DFT results

When the reaction AlH3(N(CH3)3)* → AlH3* + N(CH3)3* on Rh(111) precovered with 2.5 Me-amd per nm² (1.57 nm² cell, Me-amd: N,N'-dimethylacetamidinate) is calculated with optB88-vdW//rev-vdW-DF2 (remark: the same calculation in rev-vdW-DF2 missed its lab check on clean surfaces' barriers; no saddle, and the path may rise further), the E_max of the proposed path vs. gas-phase reactant is -1.97 eV.